Calculated properties

[HSE06] triclinic BiSbClF7 (space group P-1): computed band gap = 5.15 eV
[r2SCAN] cubic La4Pt6O19 (space group I23): computed band gap = 0.00 eV